Computed values

As1 La1 Ni1 Rh1 Sn1 (P4/nmm, No. 129), (100) facet, 4.3 Å thick layer by GGA-PBEsol -> calculated band gap Eg 0.0 eV